Compound; Space group; Functional; Result
Pd-Au-In compound PdAu4In2; Cmmm; r2SCAN meta-GGA; "phonon-limited resistivity at 300 K along the best direction in r2SCAN 14.25 μΩ cm; ratio of the highest to the lowest resistivity by direction in r2SCAN 1.34; phonon-limited resistivity at 77 K by Ziman's formula in r2SCAN 3.55 μΩ cm; rise of the phonon-limited resistivity with temperature at 300 K in r2SCAN 0.340 % per K; Drude lifetime of the electrons at 300 K in r2SCAN 8.8 fs; plasma energy in r2SCAN 5.95 eV"
Sc2NCl2; P-3m1; r2SCAN meta-GGA; phonon-limited resistivity at 300 K along the best direction in r2SCAN 26.76 μΩ cm
calcium gold germanide Ca2Au6Ge3; R-3c; r2SCAN meta-GGA; "phonon-limited resistivity at 300 K along the best direction in r2SCAN 66.25 μΩ cm; ratio of the highest to the lowest resistivity by direction in r2SCAN 1.48; phonon-limited resistivity at 77 K by Ziman's formula in r2SCAN 19.42 μΩ cm; rise of the phonon-limited resistivity with temperature at 300 K in r2SCAN 0.340 % per K; Drude lifetime of the electrons at 300 K in r2SCAN 4.5 fs; plasma energy in r2SCAN 3.58 eV"
Nd2NCl; P63/mmc; r2SCAN meta-GGA; phonon-limited resistivity at 300 K along the best direction in r2SCAN 24.17 μΩ cm
scandium hafnium nitride Sc3Hf3N5; C2/m; r2SCAN meta-GGA; phonon-limited resistivity at 300 K along the best direction in r2SCAN 18.66 μΩ cm
K-In-Bi compound K3In4Bi4; C2/m; r2SCAN meta-GGA; "phonon-limited resistivity at 300 K along the best direction in r2SCAN 123.67 μΩ cm; ratio of the highest to the lowest resistivity by direction in r2SCAN 2.06; phonon-limited resistivity at 77 K by Ziman's formula in r2SCAN 40.21 μΩ cm; rise of the phonon-limited resistivity with temperature at 300 K in r2SCAN 0.338 % per K; Drude lifetime of the electrons at 300 K 7.99 fs; plasma energy in r2SCAN 1.89 eV"
La-Zn compound LaZn2; Imma; r2SCAN meta-GGA; "phonon-limited resistivity at 300 K along the best direction in r2SCAN 79.42 μΩ cm; ratio of the highest to the lowest resistivity by direction in r2SCAN 1.05; phonon-limited resistivity at 77 K by Ziman's formula in r2SCAN 17.33 μΩ cm; rise of the phonon-limited resistivity with temperature at 300 K in r2SCAN 0.343 % per K; Drude lifetime of the electrons at 300 K in r2SCAN 4.4 fs; plasma energy in r2SCAN 3.70 eV"
HfZrC; Imma; r2SCAN meta-GGA; "phonon-limited resistivity at 300 K along the best direction in r2SCAN 22.73 μΩ cm; ratio of the highest to the lowest resistivity by direction in r2SCAN 1.40; phonon-limited resistivity at 77 K by Ziman's formula in r2SCAN 3.26 μΩ cm; rise of the phonon-limited resistivity with temperature at 300 K in r2SCAN 0.410 % per K; Drude lifetime of the electrons at 300 K in r2SCAN 22.5 fs; plasma energy in r2SCAN 2.88 eV"
Pr4N3Br; P63/mmc; r2SCAN meta-GGA; phonon-limited resistivity at 300 K along the best direction in r2SCAN 280.29 μΩ cm
praseodymium neodymium selenide PrNd6Se8; Fm-3m; r2SCAN meta-GGA; phonon-limited resistivity at 300 K along the best direction in r2SCAN 43.20 μΩ cm
Sr-Cd-Tl compound SrCdTl; C2/m; r2SCAN meta-GGA; phonon-limited resistivity at 300 K along the best direction in r2SCAN 34.72 μΩ cm
dysprosium bismuth telluride Dy4Bi3Te; I4/mmm; r2SCAN meta-GGA; phonon-limited resistivity at 300 K along the best direction in r2SCAN 25.11 μΩ cm